Q: What does GGA-PBE give for zinc-blende AlN?
A: The highest phonon at Γ with LO-TO splitting is 869 cm⁻¹ and the LO phonon at Γ is 869 cm⁻¹.
In the lab, AlN (F-43m) shows a zone-centre LO phonon of 902 cm⁻¹ (zincblende).

Task: estimate the B3LYP result for zircon-type LuVO4 [I41/amd].
Answer: highest phonon at Γ with LO-TO splitting 970 cm⁻¹

Q: What does MS2 give for AgAuTe4 [P2/c] (remark: the same as without the splitting, since it is a metal in MS2)?
A: The highest phonon at Γ with LO-TO splitting is 175 cm⁻¹.

Q: What does r2SCAN+D3 give for rutile MnF2 [P42/mnm] (remark: D3 may have made this false; with HSE06's ε∞)?
A: The highest phonon at Γ with LO-TO splitting is 513 cm⁻¹.

Task: estimate the DFT-LDA result for pyrochlore Nd2O7Zr2.
Answer: highest phonon at Γ with LO-TO splitting 758 cm⁻¹

Q: What does r2SCAN, harmonic give for LiO8V3 [P2_1/m]?
A: The highest phonon at Γ with LO-TO splitting is 1065 cm⁻¹.

Task: estimate the BEEF-vdW result for rock-salt NTi [Fm-3m] (remark: the same as without the splitting, since it is a metal in BEEF-vdW).
Answer: highest phonon at Γ with LO-TO splitting 504 cm⁻¹

Task: estimate the r²SCAN result for rock-salt ClLi.
Answer: highest phonon at Γ with LO-TO splitting 400 cm⁻¹ and LO phonon at Γ 400 cm⁻¹
When ClLi (Fm-3m) is measured, the zone-centre LO phonon is 398 cm⁻¹ (derived from TO frequency and measured dielectric constants, Lyddane-Sachs-Teller relation).

Task: estimate the r²SCAN result for orthorhombic Sb2Se3.
Answer: highest phonon at Γ with LO-TO splitting 234 cm⁻¹

Q: What does GGA-PBEsol give for rock-salt FRb?
A: The highest phonon at Γ with LO-TO splitting is 265 cm⁻¹ and the LO phonon at Γ is 265 cm⁻¹.
Measurements on FRb (Fm-3m) find a zone-centre LO phonon of 286 cm⁻¹ (infrared reflectivity oscillator fit).

Task: estimate the DFT-LDA result for rock-salt MgO.
Answer: highest phonon at Γ with LO-TO splitting 715 cm⁻¹ and LO phonon at Γ 715 cm⁻¹
As measured, MgO (Fm-3m) has a zone-centre LO phonon of 730 cm⁻¹ (NaCl type, infrared reflectivity oscillator fit).

Q: What does r2SCAN+rVV10 give for portlandite CaH2O2?
A: The highest phonon at Γ with LO-TO splitting is 3803 cm⁻¹.

Q: What does PBEsol, harmonic, on the crystal relaxed again in that give for Al14Ca12O33 [I-4]?
A: The highest phonon at Γ with LO-TO splitting is 912 cm⁻¹.

Task: estimate the rVV10 result for CInTi2 MAX phase (remark: the same as without the splitting, since it is a metal in rVV10).
Answer: highest phonon at Γ with LO-TO splitting 610 cm⁻¹

Q: What does r2SCAN+rVV10 give for InTe [Fm-3m] (remark: the same as without the splitting, since it is a metal in r²SCAN+rVV10)?
A: The highest phonon at Γ with LO-TO splitting is 88.3 cm⁻¹.

Task: estimate the HSEsol result for BiCu3S3 [P2_12_12_1].
Answer: highest phonon at Γ with LO-TO splitting 358 cm⁻¹